crystal	space group	functional	remark	E_f [eV atom⁻¹]
In2GaAl2Sb5	I-4m2	DFT-LDA	-	-0.14
GaTa₄C₂P	#187	LAK	-	-0.65
AlGaO2Cl2	Pmm2	DFT-LDA	-	-2.30
YCuZn4	R3m	SevenNet-l3i5 (machine-learned potential)	-	-0.25
Sc-Ni-Ga compound ScNi₂Ga₂	#139	DFT (PBEsol)	-	-0.51
sodium lithium antimonide NaLi₂Sb	#225	RPA@r2SCAN	-	-0.71
ordered Sn₀.₂₅Si₀.₂₅Ge₀.₅	#156	rev-vdW-DF2	-	0.10
YP2	P6/mmm	r2SCAN-L	-	-0.71
rubidium silver magnesium antimonide Rb₃AgMg₄Sb₄	#107	PET-OMAD-S (machine-learned potential)	-	-0.43
Au₂Rb₃CsHCl	#6	MS2	doubtful: it includes the strain energy of another functional's geometry	-0.58
Ta₃Ge₅As	#5	hybrid DFT (HSE06)	-	-0.27
Cs2Ga2BiAsO	Cm	r2SCAN+rVV10	-	-0.88